a-InGaZnO (In:Ga:Zn = 1:4:1), Ga atom (neighbours O at 1.85, 1.86 and 1.95 Å; H at 1.61 Å; nearest metal Ga at 3.11 Å; 1.61 Å from the defect) at an O vacancy holding two H (charge +2; as one H on metal and a hydroxyl; the missing O was bonded to 2 Ga and 1 Zn; nearest metals Ga at 1.8 Å, Ga at 1.9 Å, Zn at 2.6 Å, Ga at 2.9 Å and Ga at 3.7 Å); HSE06 ΔSCF on r2SCAN geometries (remark: not checked against measurements; a learned potential made the glass; without the cell's charged background, about 0.2 eV higher per unit of positive charge); Ga 2p core-level binding energy shift relative to the Ga average in the defect-free film 0.13 eV
amorphous indium gallium oxide with an atomic In:Ga ratio of 2:1, Ga atom (neighbours O at 1.83, 1.84 and 1.86 Å; H at 1.61 Å; nearest metal Ga at 3.06 Å; 1.61 Å from the defect) at an O vacancy holding two H (charge +2; as one H on metal and a hydroxyl; the missing O was bonded to 2 In and 2 Ga; nearest metals Ga at 1.8 Å, Ga at 1.9 Å, In at 2.7 Å, In at 3.2 Å and Ga at 3.5 Å); r2SCAN ΔSCF (remark: not checked against measurements; a learned potential made the glass; includes a lasting rearrangement of the glass; without the cell's charged background, about 0.2 eV higher per unit of positive charge); Ga 2p core-level binding energy shift relative to the Ga average in the defect-free film 0.59 eV
amorphous gallium zinc oxide with an atomic Ga:Zn ratio of 5:1, Ga atom (with a share of the trapped electrons; neighbours O at 1.85, 1.94, 2.01 and 2.19 Å; nearest metal Ga at 2.49 Å; 1.51 Å from the defect) at an O vacancy (charge 0; the missing O was bonded to 3 Ga; nearest metals Ga at 1.5 Å, Ga at 1.5 Å, Ga at 2.0 Å, Ga at 3.2 Å and Zn at 3.3 Å); HSE06 ΔSCF on r2SCAN geometries (remark: not checked against measurements; a learned potential made the glass); Ga 2p core-level binding energy shift relative to the Ga average in the defect-free film -0.76 eV
a-InGaZnO (In:Ga:Zn = 2:3:1), Ga atom (with a share of the trapped electrons; neighbours O at 1.87, 1.88 and 1.97 Å; nearest metal In at 2.67 Å; 1.79 Å from the defect) at an O vacancy holding one H (charge -1; as H on metal; the missing O was bonded to 1 In and 2 Ga; nearest metals In at 1.8 Å, Ga at 1.8 Å, Ga at 2.4 Å, Zn at 2.8 Å and In at 2.9 Å); HSE06 ΔSCF on r2SCAN geometries (remark: not checked against measurements; a learned potential made the glass; metals trap two of the electrons, and in HSE06 such forms are almost never as stable as charge +1; without the cell's charged background, about 0.2 eV higher per unit of positive charge); Ga 2p core-level binding energy shift relative to the Ga average in the defect-free film -0.21 eV
amorphous indium gallium oxide with an atomic In:Ga ratio of 1:5, Ga atom (neighbours O at 1.78, 1.84, 1.88 and 1.95 Å; nearest metal Ga at 2.76 Å; 2.45 Å from the defect) at an O vacancy (charge +2; the missing O was bonded to 1 In and 2 Ga; nearest metals Ga at 2.1 Å, Ga at 2.4 Å, In at 2.5 Å, Ga at 3.6 Å and Ga at 3.6 Å); r2SCAN ΔSCF (remark: not checked against measurements; a learned potential made the glass; includes a lasting rearrangement of the glass; without the cell's charged background, about 0.2 eV higher per unit of positive charge); Ga 2p core-level binding energy shift relative to the Ga average in the defect-free film 0.59 eV
amorphous InGaZnO4 of low density (5.24 g/cm³), Ga atom (with a share of the trapped electrons; neighbours O at 1.90, 1.91 and 1.96 Å; nearest metal Zn at 2.47 Å; 1.47 Å from the defect) at an O vacancy holding one H (charge -1; as H on metal; the missing O was bonded to 1 In, 1 Ga and 1 Zn; nearest metals Ga at 1.5 Å, Zn at 1.7 Å, In at 2.3 Å, Zn at 3.0 Å and Zn at 3.3 Å); LAK ΔSCF on r2SCAN geometries (remark: not checked against measurements; a learned potential made the glass; it may ionize in a larger cell; metals trap two of the electrons, and in HSE06 such forms are almost never as stable as charge +1; without the cell's charged background, about 0.2 eV higher per unit of positive charge); Ga 2p core-level binding energy shift relative to the Ga average in the defect-free film -0.67 eV
beta-Ga2O3 in C2/m, In on Ga's site next to interstitial H, charge +1, on the Ga site with 6 O at 1.94 to 2.07 Å, atom: Ga with 4 O at 1.81 to 1.93 Å, 2.3 Å from the defect; r2SCAN ΔSCF (remark: such values missed their lab check, which had only other elements); Ga 2p core-level shift relative to the same site in the perfect crystal 0.80 eV; ΔE_B(Ga 2p) relative to the perfect-crystal Ga site average 0.84 eV; initial-state Ga 2p binding-energy shift with respect to the corresponding site in the pristine crystal 0.80 eV; final-state term of the Ga 2p CLS (referenced to the equivalent site in the defect-free bulk) 0.00 eV